First-principles data

lanthanum yttrium rhodium hydride LaYRh₆H₂ in Fm3̄m / linear response in PBEsol / electron-phonon coupling constant λ: 0.42
ytterbium zinc germanide YbZnGe in P6₃mc / DFT (r2SCAN) / 300 K resistivity of 8-nm-wide square nanowires calculated with the r²SCAN functional: 42.2 μΩ·cm
strontium calcium antimonide SrCa₂Sb₂ in P3̄m1 / r²SCAN+rVV10 (remark: without LO-TO splitting) / highest-frequency Γ mode without LO–TO splitting: 196 cm⁻¹
InSb₂Te in R3̄m / r²SCAN+rVV10 / average volume per atom: 29.0 Å³ per atom
palladium gold hydride Pd₂AuH₂ in I4/mmm / HSE06, intrinsic part, bands filled at 300 K / σSH (HSE06): 195 ħ/e S/cm / σSH (HSE06, spin ∥ spin current): 23 ħ/e S/cm
beta-NiGa, compare: structure / PBE against the same structure / ΔE_PBE relative to the trial's reported lower-energy structure: 47 meV per atom
sodium aluminum fluoride Na₃AlF₆ in R3 / DFT (r2SCAN) / highest electromechanical coupling k² of a plate in the thickness-longitudinal mode: 17.8 % / maximum longitudinal piezoelectric charge constant: 25.4 pC/N / highest effective piezoelectric constant e33 along any direction: 0.97 C m⁻² / max. g33 over all orientations: 260.1 mV m/N / dh: 10.8 pC/N / max. piezoelectric shear coefficient d_shear: 25.1 pC/N
Ti₃PO₂ in P3̄m1 / DFT (r2SCAN) / maximum local magnetic moment: 0.81 μ_B / magnetisation μ0M: 0.00 T / abs((N_↑ − N_↓)/(N_↑ + N_↓)) at EF: 0.0 %
YCuH2 in P-6m2 / DFT (r2SCAN) / ρ: 5.04 g cm⁻³ / cohesive energy Ec: 3.38 eV atom⁻¹ / DOS at the Fermi level: 0.252 per eV per atom
Nb₄C₃S in P6̄m2 / DFT (r2SCAN) / formation energy: -0.74 eV atom⁻¹
zirconium lead antimonide Zr₅Pb₃Sb in P6₃/mcm / r²SCAN, from the optical spectrum / conduction-electron plasma energy: 2.69 eV
Cs₂Ge₂Se₅ in C2/c / an independent-particle absorption spectrum (r²SCAN+rVV10, shifted to HSE06's gap) / birefringence at 589 nm: 0.046 / 589 nm refractive index: 2.36 / calculated absorption onset offset E_onset − Eg: 0.19 eV